Simulation summary

Compound, Space group, Case, Functional, Remark, Result
tetragonal CsIr8Zn2Al4As2, P4/mmm, -, r²SCAN, -, Wulff-averaged surface energy 0.74 J/m2; percentage area of the main crystallographic form in the equilibrium habit 69 %; flatness of the crystal's equilibrium form 4.64; Wulff shape elongation 1; equilibrium morphology sphericity 0.64; E_form (5 nm NP) -0.485 eV/atom
trigonal HfTe2, P-3c1, -, optB86b-vdW, -, E_f -0.79 eV/atom
BaTiNb2Ge2Sb2, Fmmm, -, r²SCAN+rVV10, -, volumetric mass density 6.77 g/cm3; energy above the lowest-energy combination of other phases 208 meV/atom; cohesive energy per atom 4.84 eV/atom; Fermi-level density of states 0.36 per eV per atom
orthorhombic Rb4(SO4)Te, Pmc21, -, HSE06, -, calculated smallest direct gap 3.14 eV; volumetric mass density 3.58 g/cm3; energy above the lowest-energy combination of other phases 16 meV/atom
cubic Zr2CO, Fd-3m, -, r²SCAN, -, net magnetization 0.00 μ_B/atom
Mg3GeS4, Cmmm, (201) surface, r²SCAN+rVV10, -, surface formation energy 0.53 J/m2
ScZr7C8, Fm-3m, (100) surface, the study of adsorption in HSE06+D4 (starting from r²SCAN's structures), on one of two sides that nearly tie, "H* adsorption energy ΔE_ads (hybrid DFT, HSE06+D4) -1.40 eV"
hexagonal Ac5AsP4, P63/mmc, -, r²SCAN+rVV10, -, volumetric mass density 7.00 g/cm3; energy above the lowest-energy combination of other phases 40 meV/atom; cohesive energy per atom 5.36 eV/atom
tetragonal KPtVO4, P42/mnm, -, r²SCAN+rVV10, -, net magnetization 0.00 μ_B/atom
orthorhombic Cs2SiAs2, Ibam, -, r²SCAN+rVV10, -, net magnetization 0.00 μ_B/atom
Ho2Ni2Pb, Cmmm, "(041) surface, no spin", r²SCAN, -, surface formation energy 1.15 J/m2
(001)-oriented triclinic PtSbI surface, P-1, -, r²SCAN+rVV10, -, ionization energy 5.55 eV
orthorhombic RbThSnP3, Cmcm, -, HSE06, -, calculated bandgap 1.08 eV
InAlSe3, Cc, -, r²SCAN, -, volumetric mass density 4.63 g/cm3; energy above the lowest-energy combination of other phases -13 meV/atom; cohesive energy per atom 3.58 eV/atom
orthorhombic Mn5Si3B, Cmc21, -, r²SCAN, -, site magnetic moment (max.) 2.93 μB; J_s 1.42 T; spin polarization ratio at the Fermi energy (absolute value) 6 %; min(E_non-FM) − E_FM 29 meV per magnetic atom
monoclinic Ba3Nb2O7(O2), Cm, -, "derived from HSE06, and from the study of self-trapping (r²SCAN, with the carrier's self-interaction removed), with any spin-orbit correction", -, calculated E_g (incl. any SOC shift) − STH level depth 2.79 eV
(01-12)-oriented rhombohedral AuScSe2 surface, R-3m, -, r²SCAN+rVV10, -, ionization energy 5.64 eV
monoclinic NaSb3O8, P21/c, -, HSE06, -, calculated bandgap 2.73 eV
PdPtBi2, P-3m1, -, r²SCAN, -, K_0 107 GPa
hexagonal BaIr2Zn3, P6/mmm, -, r²SCAN, -, net magnetization 0.00 μ_B/atom
rhombohedral HgZr4N3, R-3m, -, r²SCAN, -, K_0 188 GPa
trigonal Hf10Ga4Sn3, P31m, NM calculation, r²SCAN, -, volumetric mass density 11.61 g/cm3; cohesive energy per atom 5.44 eV/atom; Fermi-level density of states 0.835 per eV per atom
TaPtGa, F-43m, -, r²SCAN, -, shear modulus G 79 GPa; modulus of elasticity 208 GPa
ScAsO3, Pnma, -, HSE06, -, calculated bandgap 3.27 eV